DFT results

| compound | symmetry | functional | result |
|---|---|---|---|
| TlCdVCl₆ | C2/c, monoclinic | r2SCAN+U+rVV10 | hole mass (at 3° from [10−1]) 2.7 m_e; hole mass (along b) 10 m_e; hole mass (at 23° from the normal to the bc plane) 21 m_e |
| KBa₂PuO₆ | P2₁/c, monoclinic | r²SCAN | hole mass (at 9° from [10−1]) 6.5 m_e; hole mass (at 26° from [101]) 8.2 m_e; hole mass (along b) 8.3 m_e |
| CsRb₃Ag₂Bi₂ | Pm, monoclinic | r2SCAN+rVV10 | hole mass (along b) 2.6 m_e; hole mass (at 7° from [101]) 2.7 m_e; hole mass (at 12° from [10−1]) 5.4 m_e |
| Li₂SrThCl₈ | P2/m, monoclinic | r2SCAN+rVV10 | hole mass (at 11° from a) 6.0 m_e; hole mass (at 11° from the normal to the ab plane) 19 m_e |
| CoRh2TiO6 | R3 | r2SCAN+U | hole mass (in the ab plane) 4.5 m_e; hole mass (along c) 2.3 m_e |
| Ga₃SiCN₃ | Pm, monoclinic | r²SCAN | hole mass (along b) 0.39 m_e; hole mass (along a) 2.0 m_e; hole mass (along c) 2.2 m_e |
| Ag₁₀Si₃S₁₁ | P1̄, triclinic | r²SCAN | hole mass (at 16° from a) 0.85 m_e; hole mass (at 2° from [10−1]) 2.1 m_e; hole mass (at 3° from the normal to the ac plane) 13 m_e |
| KCu₂TeCl₈ | P1̄, triclinic | r2SCAN+rVV10 | hole mass (at 8° from [10−1]) 0.84 m_e; hole mass (at 10° from [101]) 3.5 m_e |